When In5GaSe3S3 in P3m1 is calculated with rVV10, the bulk modulus B is 30 GPa.